First-principles data

a single Co adatom on Mo(110) with Cu in a quarter of its top layer | transition-state theory on r²SCAN+rVV10 (remark: not checked against measurements; a lower route may have been missed; functionals disagree on its spin; the added element's arrangement is assumed; the prefactor is assumed, and may be tenfold off) | rate constant kex(25 °C) per path for exchange with a surface atom: 0.00025 s⁻¹ | rate constant kex(100 °C) per path for exchange with a surface atom: 0.62 s⁻¹ | rate constant kex(250 °C) per path for exchange with a surface atom: 4900 s⁻¹ | rate constant kex(400 °C) per path for exchange with a surface atom: 770000 s⁻¹
a single W adatom on Cu(100) with Ga in a quarter of its top layer | transition-state theory on r²SCAN+rVV10 (remark: not checked against measurements; the adatom is metastable, as it's lower once it enters or rearranges the surface; functionals disagree on its spin; the added element's arrangement is assumed; the prefactor is assumed, and may be tenfold off) | rate constant kex(25 °C) per path for exchange with a surface atom: 1.9e+06 s⁻¹ | rate constant kex(100 °C) per path for exchange with a surface atom: 3.2e+07 s⁻¹ | rate constant kex(250 °C) per path for exchange with a surface atom: 7.9e+08 s⁻¹ | rate constant kex(400 °C) per path for exchange with a surface atom: 4.7e+09 s⁻¹
individual Ru atom on the (100) surface of Ir | transition-state theory on r²SCAN+rVV10 (remark: this method missed its lab check on barriers; the prefactor is assumed, and may be tenfold off) | rate constant kex(25 °C) per path for exchange with a surface atom: 0.00015 s⁻¹ | rate constant kex(100 °C) per path for exchange with a surface atom: 0.28 s⁻¹ | rate constant kex(250 °C) per path for exchange with a surface atom: 1500 s⁻¹ | rate constant kex(400 °C) per path for exchange with a surface atom: 180000 s⁻¹
a single Co adatom on Al(111) with Cu in a quarter of its top layer | transition-state theory on r²SCAN+rVV10 (remark: not checked against measurements; a lower site may have been missed; the adatom is metastable, as it's lower once it enters or rearranges the surface; functionals disagree on its spin; the added element's arrangement is assumed; the prefactor is assumed, and may be tenfold off; only a scale, as the barrier is under 3 kT) | rate constant kex(100 °C) per path for exchange with a surface atom: 6.3e+11 s⁻¹ | rate constant kex(250 °C) per path for exchange with a surface atom: 1.8e+12 s⁻¹ | rate constant kex(400 °C) per path for exchange with a surface atom: 3.5e+12 s⁻¹